First-principles data

Formula  Space group  Case  Method  Remark  Result
Ba6PtS5  C2/m  (010) surface, 13.4 Å film  rev-vdW-DF2  doubtful: it includes the strain energy of another functional's geometry  specific surface energy 0.84 J m⁻²
tetragonal IrCuLaGe2  I-4m2  Rh substituting for Ir (Rh_Ir), 1 out of 5  r2SCAN+rVV10  -  substitution energy -0.37 eV
hexagonal Ni3CaSi2  P6/mmm  neutral N at an interstitial site (N_i), calculated in a cell of 36 atoms  DFT (LDA)  -  density of electronic states g(E) within roughly 0.4 eV on either side of the Fermi level 0.517 states/eV per atom
Sc4InBiN2  P-6m2  (11-20) surface, 4.9 Å film  DFT-r2SCAN  -  work function 3.53 eV
monoclinic Mo3NbS7Se  Pm  Bi substituting for Mo (Bi_Mo) (next to 6 S), 1 out of 6  rVV10  -  substitution energy 4.73 eV
trigonal ordered Hg0.375Zn0.625S0.75Se0.25  P3m1  neutral Se monovacancy (V_Se) (site 1 of 2), calculated in a cell of 48 atoms  DFT-HSE06  -  computed largest gap near EF 1.255 eV; computed energy gap between occupied and unoccupied states 1.255 eV
Ba2MgPd4Sb3  P-4m2  -  HISS  -  density of electronic states g(E) within roughly 0.4 eV on either side of the Fermi level 0.336 states/eV per atom
orthorhombic EuLiO2 (100) surface  Pnma  5.6 Å thick layer  DFT-r2SCAN  -  specific surface energy 1.14 J m⁻²
cubic Sn2La2O7  Fd-3m  Fe substituting for Sn (Fe_Sn), 1 out of 8  vdW-DF2  -  total spin magnetic moment of the cell 1.999 μ_B; max. atomic spin moment ms 1.755 μ_B
hexagonal MnLa4OSe6  P6_3mc  -  MS-PBEl  -  computed largest gap near EF 1.409 eV; computed energy gap between occupied and unoccupied states 1.409 eV
orthorhombic PtIr3Ca2Si4  C222  Al substituting for Si (Al_Si) (site 2 of 3), 1 out of 12  r2SCAN+SOC  -  density of electronic states g(E) within roughly 0.4 eV on either side of the Fermi level 0.423 states/eV per atom
MoW3O6  R3  -  DFT-PBEsol  -  computed VBM–CBM gap 0.00 eV